gaseous Ga(CH2SiMe3)Cl2 (name: dichloro(trimethylsilylmethyl)gallium) was studied in ωB97M-V//ωB97X-D3(BJ), where its C 2p contribution to the hole orbital after ionisation without geometry relaxation equals 61 %, its Cl 3p contribution to the hole orbital after ionisation without geometry relaxation equals 22 %, its Si 3p contribution to the hole orbital after ionisation without geometry relaxation equals 6 % and its rms radius of the hole orbital for vertical ionization equals 2.4 Å. Within ωB97M-V//ωB97X-D3(BJ), gaseous CH2FCF2 (name: 1,1,2-trifluoroethyl radical) is found to have a C 2p contribution to the hole orbital after ionisation without geometry relaxation of 56 %, a F 2p contribution to the hole orbital after ionisation without geometry relaxation of 30 %, a C 2s contribution to the hole orbital after ionisation without geometry relaxation of 8 %, an ionized-orbital character not attributable to occupied free-atom shells (vertical ionization) of 6 % and an rms radius of the hole orbital for vertical ionization of 1.3 Å. Within ωB97M-V//ωB97X-D3(BJ), gaseous CF3 (name: trifluoromethyl radical) is found to have a C 2p contribution to the hole orbital after ionisation without geometry relaxation of 37 %, a F 2p contribution to the hole orbital after ionisation without geometry relaxation of 36 %, a C 2s contribution to the hole orbital after ionisation without geometry relaxation of 20 %, an ionized-orbital character not attributable to occupied free-atom shells (vertical ionization) of 6 % and an rms radius of the hole orbital for vertical ionization of 1.2 Å. gaseous ZnH(OSiMe3) (name: hydrido(trimethylsiloxo)zinc) was studied in ωB97M-V//ωB97X-D3(BJ), where its C 2p contribution to the hole orbital after ionisation without geometry relaxation equals 45 %, its O 2p contribution to the hole orbital after ionisation without geometry relaxation equals 38 %, its H 1s contribution to the hole orbital after ionisation without geometry relaxation equals 4 % and its rms radius of the hole orbital for vertical ionization equals 1.9 Å. gaseous Si(CH2tBu)F3 (name: trifluoro(neopentyl)silane) was studied in ωB97M-V//ωB97X-D3(BJ), where its C 2p contribution to the hole orbital after ionisation without geometry relaxation equals 72 %, its H 1s contribution to the hole orbital after ionisation without geometry relaxation equals 12 %, its F 2p contribution to the hole orbital after ionisation without geometry relaxation equals 7 % and its rms radius of the hole orbital for vertical ionization equals 2.0 Å. Within ωB97M-V//ωB97X-D3(BJ), gaseous ZrMe4 (name: tetramethylzirconium) is found to have a C 2p contribution to the hole orbital after ionisation without geometry relaxation of 66 %, a Zr 4d contribution to the hole orbital after ionisation without geometry relaxation of 23 %, a H 1s contribution to the hole orbital after ionisation without geometry relaxation of 4 % and an rms radius of the hole orbital for vertical ionization of 2.1 Å. Within ωB97M-V//ωB97X-D3(BJ), gaseous InMe (name: methylindium) is found to have a C 2p contribution to the hole orbital after ionisation without geometry relaxation of 36 %, an In 5s contribution to the hole orbital after ionisation without geometry relaxation of 28 %, an In 5p contribution to the hole orbital after ionisation without geometry relaxation of 24 %, a C 2s contribution to the hole orbital after ionisation without geometry relaxation of 4 %, an ionized-orbital character not attributable to occupied free-atom shells (vertical ionization) of 5 % and an rms radius of the hole orbital for vertical ionization of 2.0 Å. Within ωB97M-V//ωB97X-D3(BJ), gaseous Al(vinyl)Cl2 (name: dichloro(vinyl)aluminium) is found to have a C 2p contribution to the hole orbital after ionisation without geometry relaxation of 93 % and an rms radius of the hole orbital for vertical ionization of 1.4 Å. gaseous La(tBu)Cl2 (name: (tert-butyl)dichlorolanthanum) was studied in ωB97M-V//ωB97X-D3(BJ), where its C 2p contribution to the hole orbital after ionisation without geometry relaxation equals 56 %, its La 5d contribution to the hole orbital after ionisation without geometry relaxation equals 18 %, its H 1s contribution to the hole orbital after ionisation without geometry relaxation equals 16 %, its ionized-orbital character not attributable to occupied free-atom shells (vertical ionization) equals 5 % and its rms radius of the hole orbital for vertical ionization equals 1.8 Å. Within ωB97M-V//ωB97X-D3(BJ), gaseous Zn(acac)2 (name: bis(acetylacetonato)zinc) is found to have a C 2p contribution to the hole orbital after ionisation without geometry relaxation of 59 %, an O 2p contribution to the hole orbital after ionisation without geometry relaxation of 36 % and an rms radius of the hole orbital for vertical ionization of 1.8 Å. gaseous InMe2(OSiH3) (name: dimethyl(siloxo)indium) was studied in ωB97M-V//ωB97X-D3(BJ), where its C 2p contribution to the hole orbital after ionisation without geometry relaxation equals 45 %, its O 2p contribution to the hole orbital after ionisation without geometry relaxation equals 32 %, its H 1s contribution to the hole orbital after ionisation without geometry relaxation equals 12 %, its In 5p contribution to the hole orbital after ionisation without geometry relaxation equals 4 % and its rms radius of the hole orbital for vertical ionization equals 2.3 Å. Within ωB97M-V//ωB97X-D3(BJ), gaseous CF3CO (name: trifluoroacetyl radical) is found to have a C 2p contribution to the hole orbital after ionisation without geometry relaxation of 41 %, an O 2p contribution to the hole orbital after ionisation without geometry relaxation of 30 %, a C 2s contribution to the hole orbital after ionisation without geometry relaxation of 16 %, a F 2p contribution to the hole orbital after ionisation without geometry relaxation of 7 %, an ionized-orbital character not attributable to occupied free-atom shells (vertical ionization) of 6 % and an rms radius of the hole orbital for vertical ionization of 1.4 Å. gaseous MoPhCl5 (name: pentachloro(phenyl)molybdenum) was studied in ωB97M-V//ωB97X-D3(BJ), where its C 2p contribution to the hole orbital after ionisation without geometry relaxation equals 86 %, its Cl 3p contribution to the hole orbital after ionisation without geometry relaxation equals 11 % and its rms radius of the hole orbital for vertical ionization equals 2.1 Å. gaseous PhNO2 (name: nitrobenzene) was studied in ωB97M-V//ωB97X-D3(BJ), where its C 2p contribution to the hole orbital after ionisation without geometry relaxation equals 97 % and its rms radius of the hole orbital for vertical ionization equals 1.8 Å. gaseous In(CH2SiMe3)Cl2 (name: dichloro(trimethylsilylmethyl)indium) was studied in ωB97M-V//ωB97X-D3(BJ), where its C 2p contribution to the hole orbital after ionisation without geometry relaxation equals 60 %, its Cl 3p contribution to the hole orbital after ionisation without geometry relaxation equals 23 %, its In 5s contribution to the hole orbital after ionisation without geometry relaxation equals 4 % and its rms radius of the hole orbital for vertical ionization equals 2.4 Å. Within ωB97M-V//ωB97X-D3(BJ), gaseous CuCp(OH) (name: (cyclopentadienyl)(hydroxo)copper) is found to have a C 2p contribution to the hole orbital after ionisation without geometry relaxation of 79 %, a Cu 3d contribution to the hole orbital after ionisation without geometry relaxation of 18 % and an rms radius of the hole orbital for vertical ionization of 1.8 Å. Within ωB97M-V//ωB97X-D3(BJ), gaseous Sr(C5Me5)2 (name: bis(pentamethylcyclopentadienyl)strontium) is found to have a C 2p contribution to the hole orbital after ionisation without geometry relaxation of 88 %, a H 1s contribution to the hole orbital after ionisation without geometry relaxation of 10 % and an rms radius of the hole orbital for vertical ionization of 2.3 Å. Within ωB97M-V//ωB97X-D3(BJ), gaseous AlMeF2 (name: difluoro(methyl)aluminium) is found to have a C 2p contribution to the hole orbital after ionisation without geometry relaxation of 65 %, a F 2p contribution to the hole orbital after ionisation without geometry relaxation of 14 %, an Al 3s contribution to the hole orbital after ionisation without geometry relaxation of 7 %, a H 1s contribution to the hole orbital after ionisation without geometry relaxation of 5 % and an rms radius of the hole orbital for vertical ionization of 1.5 Å. Within ωB97M-V//ωB97X-D3(BJ), gaseous TiMe4 (name: tetramethyltitanium) is found to have a C 2p contribution to the hole orbital after ionisation without geometry relaxation of 64 %, a Ti 3d contribution to the hole orbital after ionisation without geometry relaxation of 27 % and an rms radius of the hole orbital for vertical ionization of 1.9 Å. gaseous GaMe2(OSiMe3) (name: dimethyl(trimethylsiloxo)gallium) was studied in ωB97M-V//ωB97X-D3(BJ), where its C 2p contribution to the hole orbital after ionisation without geometry relaxation equals 50 %, its O 2p contribution to the hole orbital after ionisation without geometry relaxation equals 35 %, its C 2s contribution to the hole orbital after ionisation without geometry relaxation equals 4 % and its rms radius of the hole orbital for vertical ionization equals 2.4 Å. Within ωB97M-V//ωB97X-D3(BJ), gaseous MeCpH (name: 1-methylcyclopentadiene) is found to have a C 2p contribution to the hole orbital after ionisation without geometry relaxation of 95 % and an rms radius of the hole orbital for vertical ionization of 1.8 Å. Within ωB97M-V//ωB97X-D3(BJ), gaseous GaMe2(O2CH) (name: (formato)dimethylgallium) is found to have a C 2p contribution to the hole orbital after ionisation without geometry relaxation of 77 %, a Ga 4p contribution to the hole orbital after ionisation without geometry relaxation of 10 %, a H 1s contribution to the hole orbital after ionisation without geometry relaxation of 6 % and an rms radius of the hole orbital for vertical ionization of 1.9 Å. gaseous SnF4(C2H4) (name: (ethylene)tetrafluorotin) was studied in ωB97M-V//ωB97X-D3(BJ), where its C 2p contribution to the hole orbital after ionisation without geometry relaxation equals 80 %, its F 2p contribution to the hole orbital after ionisation without geometry relaxation equals 15 %, its ionized-orbital character not attributable to occupied free-atom shells (vertical ionization) equals 4 % and its rms radius of the hole orbital for vertical ionization equals 1.6 Å. Within ωB97M-V//ωB97X-D3(BJ), gaseous BMe2Et (name: ethyldimethylborane) is found to have a C 2p contribution to the hole orbital after ionisation without geometry relaxation of 62 %, a H 1s contribution to the hole orbital after ionisation without geometry relaxation of 19 %, a B 2p contribution to the hole orbital after ionisation without geometry relaxation of 15 % and an rms radius of the hole orbital for vertical ionization of 1.9 Å. gaseous MoMeF5 (name: pentafluoro(methyl)molybdenum) was studied in ωB97M-V//ωB97X-D3(BJ), where its C 2p contribution to the hole orbital after ionisation without geometry relaxation equals 44 %, its F 2p contribution to the hole orbital after ionisation without geometry relaxation equals 23 %, its Mo 4d contribution to the hole orbital after ionisation without geometry relaxation equals 23 %, its H 1s contribution to the hole orbital after ionisation without geometry relaxation equals 4 % and its rms radius of the hole orbital for vertical ionization equals 1.6 Å. gaseous SiMe3(nPr) (name: trimethyl(propyl)silane) was studied in ωB97M-V//ωB97X-D3(BJ), where its C 2p contribution to the hole orbital after ionisation without geometry relaxation equals 71 %, its Si 3p contribution to the hole orbital after ionisation without geometry relaxation equals 14 %, its H 1s contribution to the hole orbital after ionisation without geometry relaxation equals 11 % and its rms radius of the hole orbital for vertical ionization equals 2.0 Å. Within ωB97M-V//ωB97X-D3(BJ), gaseous CuCp(NMe3) (name: (cyclopentadienyl)(trimethylamine)copper) is found to have a C 2p contribution to the hole orbital after ionisation without geometry relaxation of 69 %, a Cu 3d contribution to the hole orbital after ionisation without geometry relaxation of 28 % and an rms radius of the hole orbital for vertical ionization of 1.8 Å. gaseous In(CH2tBu)Cl2 (name: dichloro(neopentyl)indium) was studied in ωB97M-V//ωB97X-D3(BJ), where its C 2p contribution to the hole orbital after ionisation without geometry relaxation equals 52 %, its Cl 3p contribution to the hole orbital after ionisation without geometry relaxation equals 31 %, its In 5s contribution to the hole orbital after ionisation without geometry relaxation equals 5 % and its rms radius of the hole orbital for vertical ionization equals 2.4 Å. Within ωB97M-V//ωB97X-D3(BJ), gaseous Si(OMe)3(OPh) (name: trimethoxy(phenoxy)silane) is found to have a C 2p contribution to the hole orbital after ionisation without geometry relaxation of 81 %, an O 2p contribution to the hole orbital after ionisation without geometry relaxation of 17 % and an rms radius of the hole orbital for vertical ionization of 2.0 Å. gaseous ZnEt(vinyl) (name: ethyl(vinyl)zinc) was studied in ωB97M-V//ωB97X-D3(BJ), where its C 2p contribution to the hole orbital after ionisation without geometry relaxation equals 75 %, its H 1s contribution to the hole orbital after ionisation without geometry relaxation equals 13 %, its C 2s contribution to the hole orbital after ionisation without geometry relaxation equals 7 %, its ionized-orbital character not attributable to occupied free-atom shells (vertical ionization) equals 5 % and its rms radius of the hole orbital for vertical ionization equals 2.2 Å. Within ωB97M-V//ωB97X-D3(BJ), gaseous Hnacnac (name: N,N'-dimethyl-2,4-pentanediimine (enamine)) is found to have a C 2p contribution to the hole orbital after ionisation without geometry relaxation of 48 %, a N 2p contribution to the hole orbital after ionisation without geometry relaxation of 44 %, a H 1s contribution to the hole orbital after ionisation without geometry relaxation of 6 % and an rms radius of the hole orbital for vertical ionization of 1.9 Å. Within ωB97M-V//ωB97X-D3(BJ), gaseous CI (name: iodomethylidyne radical) is found to have a C 2p contribution to the hole orbital after ionisation without geometry relaxation of 74 %, an I 5p contribution to the hole orbital after ionisation without geometry relaxation of 23 % and an rms radius of the hole orbital for vertical ionization of 1.5 Å.